First-principles data

Si vacancy near the SiO2 interface on both polar faces of 4H-SiC (model 4), 6.4 Å from the SiO2/4H-SiC(000-1) interface (C face, interface 2), on the SiC side, site bonded to 4 C / HSE (remark: one site in one model; the defect moves or rebonds away from this site; a broken-symmetry spin state; this method missed its lab check; includes rebonding) / vertical level above valence band of 4H-SiC (charge 0 to -1) 3.01 eV / relaxation energy after the vertical transition (charge 0 to -1) 0.86 eV / vertical level above valence band of 4H-SiC (charge -1 to 0) 1.08 eV / relaxation energy after the vertical transition (charge -1 to 0) 1.07 eV / mass-weighted displacement ΔQ between the charge states (0/-1) 9.7 amu^½ Å
interstitial C near the interface of Al2O3 on 4H-SiC(0001), 0.6 Å into the amorphous Al2O3 from interface 2, the C face, (000-1), of 4H-SiC against Al2O3, bonded to 1 C + 1 O at charge +2, bonded to 1 Al + 1 C + 1 O at charge -4 / HSE (remark: one site in one model; a metastable level; includes a wider rearrangement of the stack; not converged with the cell's size; this method missed its lab check; includes rebonding) / vertical level above valence band of 4H-SiC (charge -3 to -4) 2.80 eV / relaxation energy after the vertical transition (charge -3 to -4) 1.31 eV / vertical level above valence band of 4H-SiC (charge -4 to -3) 0.64 eV / relaxation energy after the vertical transition (charge -4 to -3) 0.85 eV / mass-weighted displacement ΔQ between the charge states (-3/-4) 5.0 amu^½ Å